First-principles data

Compound  Space group  Case  Method  Remark  Result
CaWO4  C2/c  Nb substituting for W, 1 in 4  r²SCAN  doubtful  energy of substitution 0.82 eV
HfSn2S4Se2  C2/m  nanosheet, 1L  rVV10  -  ionisation energy 6.13 eV